DFT results

DFT-r2SCAN run on BaPbBi4Nb4O18(111) surface (Amm2) finished: E_surf = 0.77 J m⁻²
DFT-r2SCAN run on CsYCdSe3 (Cmcm) finished: shear modulus G = 16 GPa, elastic modulus = 39 GPa
the RPA on the rivals' mixture (on r²SCAN's orbitals) run on Mg2ZnSe2S (Cmc21) finished: E_RPA(compound) − E_RPA(competing phases) = 41 meV atom⁻¹
DFT-r2SCAN run on purple plague (AuAl2) (Fm-3m), (110) surface finished: E_surf = 1.33 J m⁻²
DFT (LDA) run on Co2Si-type dinickel germanide finished: density = 9.48 g/cc, electronic density of states at the Fermi level N(EF) = 0.52 per eV per atom
DFT-r2SCAN run on ScSiS3 (P-31m), neutral missing S atom (v_S), S-rich finished: formation energy = 3.31 eV
RPBE run on Zr3AlN(130) surface (Cmcm) finished: E_ads(H) from RPBE = -1.071 eV
r²SCAN+U+rVV10 run on Sr2V3O9(20-1) surface (Cc) (remark: may be polar) finished: E_surf = 0.92 J m⁻²
DFT-PBEsol run on TiTa8(101) surface (I4/mmm) finished: E_surf = 2.66 J m⁻²
r²SCAN+rVV10 run on TiBi (P4/nmm) finished: cell volume per atom = 24.2 Å³ per atom
DFT-HSE06 run on Cu2InGaTe4 (I-4), neutral missing Te atom (v_Te) finished: vacancy-induced change in total magnetic moment = 0.00 μB
a learned potential, on slabs that it relaxed and DFT didn't run on Zr2NbGe2 (P4/mbm) finished: Wulff-averaged surface energy from slabs optimized by a machine learning interatomic potential without DFT relaxation = 2.26 J m⁻², relative area of the predominant {hkl} family on the equilibrium crystal shape (ECS), from MLIP-optimized slabs without DFT reoptimization = 43.7 %, flatness of the Wulff polyhedron based on surface slabs relaxed only with a machine-learned force field = 1, elongation of the equilibrium crystal shape from slabs relaxed with a machine-learned potential rather than DFT = 1, sphericity of the equilibrium crystal shape from slabs relaxed with a machine-learning potential rather than DFT = 0.97
r²SCAN+U run on NaCrSi2O6 (C2/c) finished: density = 3.59 g/cc, ΔE vs. competing phases = -37 meV atom⁻¹; vs expt.: density = 3.6 g/cm³ (kosmochlor, calculated from X-ray cell)
DFT-HSE06 run on PbTb2Te4 (P2/m) (remark: 4f levels left out) finished: calculated E_gap = 1.62 eV; vs expt.: PbTb2Te4 (phase not stated): band gap = 0.49 eV
DFT-r2SCAN run on CrMn6SnN2 (P4/mmm) finished: cell volume per atom = 13.2 Å³ per atom
DFT-HSE06 run on Rb24La7TiSb16O48 (C2/m) finished: calculated E_gap = 2.25 eV